Hf1 Pb1 S3 (space group R3c, rhombohedral); r2SCAN; E − E(Pm-3m) -177.3 meV atom⁻¹